Calculated properties

La5AgS8 [I-4] (temperature: 300) was studied in PET-MAD, anharmonic (SCPH), on a structure that the potential relaxed and DFT didn't, where its MLIP-based SCPH lowest static phonon frequency of the superlattice at 300 K equals 22 cm⁻¹, its static ω of the softest cell-doubling phonon (T = 300 K, SCPH, ML potential) equals 22 cm⁻¹, its static SCPH frequency of the lowest zone-center optical mode (when polar) at 300 K using an MLIP equals 25 cm⁻¹, its degree of anharmonicity at 300 K with zero-point vibrations included (SCPH, ML potential) equals 0.29, its MLIP-based SCPH lattice vibrational free energy at 300 K equals -34.2 meV atom⁻¹ and its temperature above which the structure is dynamically stable by SCPH with a machine-learning interatomic potential equals 10 K.
Within PET-OMAD, anharmonic (SCPH), on a structure that the potential relaxed and DFT didn't, Cu48AlSn15 [Fmm2] (temperature: 300) is found to have a MLIP-based SCPH lowest static phonon frequency of the superlattice at 300 K of 31 cm⁻¹, a static ω of the softest cell-doubling phonon (T = 300 K, SCPH, ML potential) of 31 cm⁻¹, a degree of anharmonicity at 300 K with zero-point vibrations included (SCPH, ML potential) of 0.34, a MLIP-based SCPH lattice vibrational free energy at 300 K of -35.8 meV atom⁻¹ and a lattice anharmonicity σ at 300 K (SCPH with a machine-learned force field, zero-point effects omitted) of 0.34.